[GGA-PBEsol] O8 Ti3 W1 (Immm, orthorhombic): near-Fermi-level density of states (DOS, window half-width ≈ 0.4 eV) = 0.519 states/eV per atom, spin polarization ratio near the Fermi energy = 13.50 %, max. atomic spin moment ms = 0.314 Bohr magnetons
[r²SCAN] Cr1 Sn12 (Im-3, cubic): near-Fermi-level density of states (DOS, window half-width ≈ 0.4 eV) = 0.512 states/eV per atom, spin polarization ratio near the Fermi energy = 4.39 %, polycrystalline shear modulus in the Voigt-Reuss-Hill approximation = 6.54 GPa, polycrystalline Young's modulus (Hill) = 18.76 GPa, c11 = 57.21 GPa, c12 = 42.98 GPa